First-principles data

| compound | case | theory | remark | result |
|---|---|---|---|---|
| clean (100)-oriented TiN surface | surface Ti atom (bonded to 5 N, and to O of the adsorbate; level with the adsorbate-free surface's top heavy atom; one of 2 alike) beside reacted HCOOH (split into CHO2 (on Ti) and H (on N)), coverage 0.86 per nm² | RPBE ΔSCF on r2SCAN+rVV10 geometries | its lab check passed, but had no case like this; its calibration, in a metal, may not carry over; other products may be lower | Ti 2p3/2 BE (vs. E_F, one-point calibration to experiment) 454.96 eV |
| MIM structure with a monoclinic HfO2(010) dielectric and TiN(001) electrodes | Ti atom (bonded to 5 N at 2.02 to 2.20 Å and 1 F at 2.17 Å; bonded to the added F; in the electrode's outer plane) at F on O's site (2.1 Å into the monoclinic HfO2(010) from the electrode's outer plane) in a stack | PBEsol ΔSCF on r2SCAN geometries | atoms' shifts narrowly missed their lab check; one small model of the interface; the stack has a lower, rebuilt form; includes a wider rearrangement of the stack; atoms move off their sites | Ti 2p3/2 BE (vs. E_F, calibrated to one measured line) 455.51 eV; Ti 2p binding energy shift with respect to the average peak position within the electrode without the defect -0.02 eV; initial-state component of the Ti 2p binding-energy shift, referenced to the average peak position inside the electrode in the defect-free structure 0.01 eV; core-hole relaxation part of the Ti 2p chemical shift with respect to the average line inside the electrode in the pristine structure -0.03 eV |
| TiSi2(001) (Strukturbericht C54, clean surface) | surface Ti atom (bonded to 8 Si, and to S of the adsorbate; level with the adsorbate-free surface's top heavy atom) beside intact adsorbed BuSH, coverage 0.64 per nm² | PBEsol ΔSCF on r2SCAN+rVV10 geometries | its lab check passed, but had no case like this; the thin slab distorts; the surface is metastable, as it has a lower form; its calibration, in a metal, may not carry over | Ti 2p3/2 BE (vs. E_F, one-point calibration to experiment) 453.83 eV |
| MIM structure with a monoclinic ZrO2(010) dielectric and TiN(001) electrodes | Ti atom (bonded to 5 N at 2.01 to 2.13 Å; in the electrode's outer plane) in a stack | PBEsol ΔSCF on r2SCAN geometries | atoms' shifts narrowly missed their lab check; one small model of the interface; the stack has a lower, rebuilt form; the stack's own moments are left out | Ti 2p3/2 BE (vs. E_F, calibrated to one measured line) 455.47 eV; shift in Ti 2p binding energy from its average over the electrode's interior titanium atoms -0.09 eV; initial-state contribution to the Ti 2p core-level shift relative to the mean line inside the electrode -0.11 eV; final-state term of ΔE_B(Ti 2p) relative to the mean E_B in the electrode interior 0.02 eV |